DFT results

Within PBEsol on r2SCAN geometries, an extra Ga atom in hydrogenated amorphous silicon carbonitride (SiCN:H) with 21% H (charge 0, mean over cells) (remark: not checked against measurements; the glass is a bond-switching model; charge or spin leaves the guest in some cells; the guest binds to a flaw of the glass in some cells) is found to have a migration barrier over 10 Å from the lowest-energy site of 3.23 eV. the dissociation of AlFI into AlF and I in the gas phase was studied in B2GP-PLYP-D3(BJ)//ωB97X-D3(BJ) (remark: not checked against measurements), where its bond dissociation energy at 0 K equals 1.51 eV. Within HSE06 on r2SCAN geometries, an In atom (neighbours O at 2.13, 2.14, 2.17, 2.22, 2.26 and 2.27 Å; nearest metal In at 3.14 Å; 3.04 Å from the defect) at interstitial H (charge 0; as H on metal; nearest metals Zn at 1.9 Å, Zn at 2.8 Å, Zn at 3.0 Å, In at 3.0 Å and In at 3.1 Å) in indium zinc oxide (amorphous, 5 In per 1 Zn) (remark: a learned potential made the glass; this method's Ga and In couplings were 30 to 70% too small in two measured radicals; the isotropic part lacks core polarization; this form is never the stable one in HSE06) is found to have an isotropic part of the ¹¹⁵In hyperfine tensor of -41.4 MHz, a smallest-magnitude eigenvalue of the In-115 hyperfine matrix of -40.7 MHz, a ¹¹⁵In HFCC (intermediate-magnitude principal component) of -41.3 MHz and a largest-magnitude principal value of the ¹¹⁵In hyperfine tensor of -42.3 MHz. the gas-phase reaction Ir(C5Me5)(chd) + H2 → IrH(chd) + C5Me5H (chd: 1,3-cyclohexadiene) was studied in ωB97M(2)//PBE0-D3(BJ) (remark: not checked against measurements), where its reaction enthalpy at 298 K equals 292.2 kJ/mol. aniline adsorbed on fluorinated anatase TiO2(101), with 5.2 terminal F and 5.2 bridging F per nm² (adsorbed without dissociation, 0.86/nm²) was studied in HSE06-D3//r2SCAN+rVV10 (remark: not checked against measurements; the program warned about an electronic state; the gap nearly closes, so it's sensitive to the cell and method), where its electronic adsorption energy ΔE_ads, exothermic negative equals -0.73 eV. Within B2GP-PLYP-D3(BJ)//ωB97X-D3(BJ), gaseous RhCp(C2H4)2 (name: (cyclopentadienyl)bis(ethylene)rhodium) (remark: not checked against measurements; the ion is at best metastable) is found to have an electron affinity E(optimized neutral) − E(optimized anion) of -0.21 eV and a vertical detachment energy of the anion of 0.46 eV. Within rev-vdW-DF2, SiMe2Cl2 adsorbed on bare Rh(111) (coverage 1.01 per nm², reacted: split into SiC2H6Cl (on Rh) and Cl (on Rh), 1 Si-Cl bond opened) (remark: the same calculation in r2SCAN+rVV10 missed its lab check; other products may be lower) is found to have a reactive adsorption energy relative to the gas-phase molecule (negative = exothermic) of -1.98 eV. Within r2SCAN+rVV10//rev-vdW-DF2, an adlayer of Cp on Si-terminated NbSi2(10-12) (1.53 nm² cell) (remark: not checked against measurements) is found to have an average formation energy per adsorbate at a coverage of 0.7 nm⁻², relative to gas-phase CH4 and H2 of 5.72 eV, an average formation energy per adsorbate at a coverage of 1.3 nm⁻², relative to gas-phase CH4 and H2 of 5.79 eV, an average formation energy per adsorbate at a coverage of 2.0 nm⁻², relative to gas-phase CH4 and H2 of 5.89 eV, an average formation energy per adsorbate at a coverage of 2.6 nm⁻², relative to gas-phase CH4 and H2 of 6.03 eV, an average formation energy per adsorbate at a coverage of 3.3 nm⁻², relative to gas-phase CH4 and H2 of 6.08 eV and an average formation energy per adsorbate at a coverage of 3.9 nm⁻², relative to gas-phase CH4 and H2 of 6.21 eV. The band of the rock of SiH2 bonded to C and Ge (mixed with the rock of CH3 bonded to Si; one mode per cell) at the reacting site after the step SiH3CH3(g) → SiH2CH3* + H* (at neighbouring atoms of two dimers in one row (bare Ge and bare Ge)) on bare silicon (001) surface with a 2×1 reconstruction (computational cell 2.4 nm² in area) was studied in r2SCAN+rVV10 (remark: not checked against measurements; this method's intensities are noisy on Si and Ge, and weak ones by twofold or more; the product may have lower forms), where its IR intensity per cell with the field normal to the surface equals 0.5 km/mol. the gas-phase reaction Mg(Me-amd)2 → Mg(Me-amd) + Me-amd (Me-amd: N,N'-dimethylacetamidinato) was studied in ωB97M(2)//PBE0-D3(BJ) (remark: not checked against measurements), where its bond dissociation enthalpy (BDE) at 298 K equals 426.5 kJ/mol. InAs (F-43m) with Si on 6.25% of the As sites (1.1×10²¹ cm⁻³) (periodic array of neutral dopants, at the undoped r2SCAN+rVV10 lattice, no spin-orbit coupling) was studied in LAK on r2SCAN geometries (remark: not checked against measurements), where its M_rms·V_cell for dopant scattering of holes (q = 0.73 Å⁻¹, states 0.26 eV from E_v) equals 100 eV Å³. Within DFT (PBEsol), B at the Ir(111)/TaN(0001) coincidence interface with Ta-terminated WC-type TaN (1 solute per 1.02 nm², 16:13 surface unit cell match, twist angle 13.9°, TaN strain 2.7% and 2.7%) (remark: not checked against measurements; an idealized interface, with no sites tried inside the TaN) is found to have a solute trapping energy at the most stable trap site relative to an interstitial site in bulk Ir, negative if trapped of -1.04 eV.